Calculated properties

GeSi2C2Sn [I-4m2], Ga substituting for Ge, 1 in 5 by revPBE -> density of electronic states g(E) within roughly 0.4 eV on either side of the Fermi level 0.200 states/eV per atom